Computed values

When Mg replacing In in rhombohedral Zn<sub>3</sub>InGaO<sub>6</sub> (#160) (1 out of 4) is calculated with vdW-DF-cx (remark: doubtful: it includes the strain energy of another functional's geometry), the substitution energy is -0.47 eV.
When Ga replacing Si in cubic PdSi (#198) (1 out of 16) is calculated with optB88-vdW (remark: doubtful: it includes the strain energy of another functional's geometry), the substitution energy is -0.67 eV.